First-principles data

Formula	Space group	Case	Theory	Remark	E_form [eV]
tetragonal Al2ZrSc9	P4/mmm	neutral point defect Al_Sc (site 3 of 4), 24-atom simulation cell, with respect to the elemental phases	PBEsol	-	-0.50
Rb3MnH5	I4/mcm	neutral Mn vacancy, 36-atom cell, from the pure elements	HSE06	not the ground state; doubtful: the cell, or its vacuum, may be too small for this result	1.90
hexagonal InZr4MgC2	P-6m2	neutral point defect Vac_Mg, 32-atom simulation cell, with respect to the elemental phases	MACE-MPA-0 (machine-learned potential)	-	1.56
triclinic In2SiO5	P-1	neutral point defect Si_i, 32-atom simulation cell, with respect to the elemental phases	SevenNet-0 (machine-learned potential)	-	2.37
Ga7AlAsSb7	R3m	neutral Sb-on-Ga antisite (site 6 of 7), 48-atom cell, from the pure elements	PBEsol	-	1.87
tetragonal Co3FeY2Si4	P-4m2	neutral point defect Vac_Co (site 3 of 3), 40-atom simulation cell, with respect to the elemental phases	SevenNet-l3i5 (machine-learned potential)	-	1.57
rhombohedral RuTiO3	R-3	neutral point defect Vac_Ru, 40-atom simulation cell, with respect to the elemental phases	r²SCAN	-	-1.29
ScPt2Zn	I-4m2	neutral Sc-on-Pt antisite (site 2 of 2), 36-atom cell, from the pure elements	r²SCAN	-	0.68
W3Si5C8	Pm	neutral C vacancy (site 6 of 8), 64-atom cell, from the pure elements	HSE06	doubtful: it includes the strain energy of another functional's geometry	1.86
monoclinic Mn3K2S4	P2/c	neutral point defect H_i, 36-atom simulation cell, with respect to the elemental phases	PET-OMat-S (machine-learned potential)	not the ground state	0.35
monoclinic Ga3In2P3S3	Pm	neutral point defect Vac_Ga (next to 4 P), 33-atom simulation cell, with respect to the elemental phases	SevenNet-0+D3(BJ) (machine-learned potential)	-	2.55
orthorhombic Mo2W3GeSi9	Fmm2	neutral point defect Vac_Mo, 45-atom simulation cell, with respect to the elemental phases	PBEsol	-	3.59